We ran r²SCAN on FeCo6Si3 (#11) and found that its shear modulus is 105 GPa and its Young's modulus is 274 GPa.
We ran r²SCAN on Ti4Al3C6 (#194) and found that its shear modulus is 167 GPa and its Young's modulus is 399 GPa.
We ran r2SCAN+rVV10 on lithium beryllium silicate (#7) and found that its shear modulus is 79 GPa and its Young's modulus is 194 GPa.
When Cs7MgPd4I24 (Cm) is calculated with r²SCAN, the shear modulus is 5 GPa and the Young's modulus is 13 GPa.
We ran r²SCAN on Zn3BeSe4 (#215) and found that its shear modulus is 35 GPa and its Young's modulus is 89 GPa.
When BaV4O9 (#13) is calculated with r2SCAN+U, the shear modulus is 53 GPa and the Young's modulus is 132 GPa.
We ran r2SCAN+rVV10 on Rb4Au6Se3S2 (#157) and found that its shear modulus is 8 GPa and its Young's modulus is 21 GPa.
We ran r²SCAN on Pd2Pt3 (I4/mmm) and found that its shear modulus is 63 GPa and its Young's modulus is 173 GPa.
We ran r²SCAN on FeCo4Ni4 (#139) and found that its shear modulus is 105 GPa and its Young's modulus is 270 GPa.
When Zr3Ni3C (Fd-3m) is calculated with r²SCAN, the shear modulus is 85 GPa and the Young's modulus is 220 GPa.
We ran r²SCAN on Sc5HfN5 (#8) and found that its shear modulus is 141 GPa and its Young's modulus is 338 GPa.
We ran r²SCAN on La2Cu3 (#63) and found that its shear modulus is 14 GPa and its Young's modulus is 38 GPa.